DFT results

compound, space group, case, theory, τ_h at 2 eV (G₀W₀) [fs], "hole λ_inel (2 eV, G₀W₀) [nm]", mean free path for inelastic scattering of 5 eV electrons at the G0W0 level [nm]
LuTe3, Cmcm, start: r²SCAN, G0W0@r2SCAN, 6.7, 3.2, 2.0
copper(II) sulphide, "R3̄m, rhombohedral", start: r²SCAN, G0W0@r2SCAN, 2.1, 0.3, 2.0